Calculated properties

hybrid DFT (HSE06) run on trigonal Zn₂CdMgTe₄ in P3m1, (112̄0) face, 8.8 Å slab finished: calculated min. direct gap = 2.865 eV
hybrid DFT (HSE06) run on Gd2ZnO4 in C2/m, neutral O vacancy (site 3 of 4), 28-atom cell finished: calculated largest energy gap near the Fermi level = 3.254 eV, calculated occupied-unoccupied gap = 3.254 eV, total magnetization of the cell = 56 μB, highest spin moment of any atom = 6.929 μB